First-principles data

compound; method; remark; 0 K thermochemical threshold energy [eV]
gas-phase electron-impact dissociative ionization e + IrCl3Br → IrCl2Br⁺ + Cl + 2e; B2GP-PLYP-D3(BJ)//ωB97X-D3(BJ); "not checked against measurements; a ground state's spin is unsure"; 11.50